{"compound": "NaAlSe2", "space_group": "I-42d", "method": "DFT-PBEsol", "average ε∞": 4.869, "directionally averaged long-wavelength refractive index": 2.207, "ne − no": -0.005}
{"compound": "Na3TeF", "space_group": "Pm-3m", "method": "PET-MAD-S 1.6 (machine-learned potential)", "aggregate compressional wave velocity VP [km/s]": 4.553, "speed of sound (shear waves, polycrystal) [km/s]": 2.865, "θD from elastic constants [K]": 346.6}
{"compound": "Cu2SnCl6", "space_group": "R3", "system": "sheet, 1 layer", "method": "HISS", "E_vac − E_CBM [eV]": 4.45}
{"compound": "Nb2V3Fe", "space_group": "P63/mmc", "system": "(10-10) surface, 8.6 Å film", "method": "DFT-HSE06", "workfunction [eV]": 4.21}
{"compound": "RbKSb2S4", "space_group": "C2", "system": "(100) surface, 7.6 Å film", "method": "DFT-HSE06", "ionisation energy [eV]": 4.66}
{"compound": "chalcopyrite CuAlS2", "system": "Ir atom occupying an Al lattice site (Ir_Al), 1/8 substitution", "method": "BLYP", "net spin magnetic moment per cell [μ_B]": 1.998, "maximum local spin moment [μ_B]": 0.928}
{"compound": "ZrTa2WC4", "system": "(11-20) film, about 8 Å thick", "method": "DFT-r2SCAN", "electronic density of states near the Fermi level (within about 0.2 eV) [states/eV per atom]": 0.404}
{"compound": "(001) RhGa4 surface", "space_group": "P-421c", "system": "13.0 Å thick", "method": "optB88-vdW", "workfunction [eV]": 4.53}
{"compound": "Sc2O", "space_group": "P-3m1", "method": "DFT-r2SCAN", "lattice parameter along the a axis [Å]": 3.230, "cell parameter along the c axis [Å]": 5.206, "ρ [g/cc]": 3.739, "average nearest-neighbor distance [Å]": 2.246, "shortest interatomic distance [Å]": 2.246}
{"compound": "BSe", "system": "Si atom occupying a B lattice site (Si_B) in a sheet, 1/32 substitution", "method": "DFT-PBEsol", "remark": "doubtful", "workfunction [eV]": 3.30}
{"compound": "In3GaAsSb3", "space_group": "R3m", "system": "Cd substituting for In (next to 3 As and 1 Sb), 1 in 12", "method": "DFT-PBEsol", "calculated highest occupied to lowest unoccupied eigenvalue gap [eV]": 0.000}
{"compound": "Ti4AuGaC2", "space_group": "P-6m2", "method": "DFT-PBEsol", "lowest zone-centre optic mode frequency (negative when imaginary) [cm-1]": 56.88}
{"compound": "InGaAl3Sb5", "space_group": "P1", "system": "Hg atom occupying an Al lattice site (Hg_Al) (site 3 of 3), 1/9 substitution", "method": "MACE-MPA-0 (machine-learned potential)", "substitution energy E_sub [eV]": 0.65}
{"compound": "RaIn2P2", "space_group": "P63/mmc", "method": "DFT-HSE06", "calculated widest DOS gap near the Fermi level EF [eV]": 0.468, "calculated highest occupied to lowest unoccupied eigenvalue gap [eV]": 0.468}
{"compound": "Ti4VN4", "space_group": "I4/m", "system": "Mo atom occupying a vanadium lattice site (Mo_V), 1/4 substitution", "method": "DFT-r2SCAN", "electronic density of states near the Fermi level (within about 0.4 eV) [states/eV per atom]": 0.404}
{"compound": "(010) BeGeN2 surface", "space_group": "Pna21", "system": "8.9 Å thick", "method": "DFT-HSE06", "E_vac − E_CBM [eV]": 2.90}
{"compound": "Ge3S2Se", "space_group": "P21/m", "method": "rVV10", "GH [GPa]": 16.62, "polycrystalline Young's modulus (Hill) [GPa]": 42.26, "Poisson's ratio (Voigt–Reuss–Hill average)": 0.271}
{"compound": "Ga5AlAs3Sb3", "space_group": "Pm", "system": "neutral Ga vacancy (site 2 of 5), 24-atom cell, from the pure elements", "method": "DFT-r2SCAN", "remark": "doubtful", "defect formation energy [eV]": 2.47}
{"compound": "(110) MoCo2Al surface", "space_group": "P4/mmm", "system": "5.7 Å thick", "method": "DFT-r2SCAN", "average nearest-neighbor distance [Å]": 2.446, "z_max − z_min of the slab's atomic positions [Å]": 4.176, "shortest interatomic distance [Å]": 2.381}
{"compound": "TmS", "space_group": "Fm-3m", "experimental value": "ordered moment = 4 μB (for Tm)", "method": "DFT-r2SCAN", "mean Fermi velocity ⟨vF⟩ [10⁵ m/s]": 0.750, "spin polarisation near the Fermi level [%]": -92.93, "maximum local spin moment [μ_B]": 1.253}
{"compound": "(010) CuAsTe3 surface", "space_group": "Cmc21", "system": "9.3 Å thick", "method": "DFT-r2SCAN", "surface energy [J/m^2]": 0.12}
{"compound": "HfTiNiSi2", "space_group": "I-4m2", "system": "Nb atom occupying a Hf lattice site (Nb_Hf), 1/5 substitution", "method": "rev-vdW-DF2", "calculated highest occupied to lowest unoccupied eigenvalue gap [eV]": 0.000}
{"compound": "(101) IrNi4 surface", "space_group": "I4/m", "system": "9.0 Å thick", "method": "DFT-PBEsol", "electronic density of states near the Fermi level (within about 0.2 eV) [states/eV per atom]": 1.828, "spin polarisation near the Fermi level [%]": -19.68, "maximum local spin moment [μ_B]": 0.517}
{"compound": "(110) SrAgBi surface", "space_group": "F-43m", "system": "12.5 Å thick", "method": "DFT-PBEsol", "ionisation energy [eV]": 3.63}
{"compound": "Ti5TaIr2", "space_group": "P-4m2", "system": "neutral Ti monovacancy (V_Ti) (site 2 of 2), 32-atom supercell", "method": "vdW-DF-cx", "electronic density of states near the Fermi level (within about 0.4 eV) [states/eV per atom]": 1.155}
{"compound": "SiO2", "space_group": "P212121", "system": "Fe atom occupying a Si lattice site (Fe_Si) (site 2 of 2), 1/8 substitution", "experimental value": "undoped SiO2 (quartz, P3121): band gap = 9.0 eV (approximate)", "method": "DFT-PBEsol", "calculated widest DOS gap near the Fermi level EF [eV]": 2.209, "calculated highest occupied to lowest unoccupied eigenvalue gap [eV]": 0.700}
{"compound": "PtTeSe4", "system": "neutral Se monovacancy (V_Se) (next to 2 Pt and 1 Te) in a sheet, 36-atom supercell", "method": "DFT-r2SCAN", "ionisation energy [eV]": 5.23}
{"compound": "(100) Ti2NbVO8 surface", "space_group": "Imm2", "system": "9.8 Å thick", "method": "DFT-r2SCAN", "electronic density of states near the Fermi level (within about 0.2 eV) [states/eV per atom]": 0.180, "spin polarisation near the Fermi level [%]": 95.19, "maximum local spin moment [μ_B]": 1.937}
{"compound": "Cd4Zn3S4Se3", "space_group": "R3m", "method": "mTASK", "calculated widest DOS gap near the Fermi level EF [eV]": 2.432, "calculated highest occupied to lowest unoccupied eigenvalue gap [eV]": 2.432}
{"compound": "MgHfPt2Bi2", "space_group": "Fdd2", "system": "Nb atom occupying a Hf lattice site (Nb_Hf), 1/4 substitution", "method": "DFT (LDA)", "remark": "doubtful: it includes the strain energy of another functional's geometry", "substitution energy E_sub [eV]": 1.73}
{"compound": "ZrAgZn2", "space_group": "P4/mmm", "system": "Al atom occupying a Zn lattice site (Al_Zn), 1/16 substitution", "method": "DFT-PBEsol", "electronic density of states near the Fermi level (within about 0.4 eV) [states/eV per atom]": 0.535}
{"compound": "(100) perovskite LaTiO3 surface", "space_group": "Pnma", "system": "11.2 Å thick", "method": "DFT-PBEsol", "surface energy [J/m^2]": 1.24}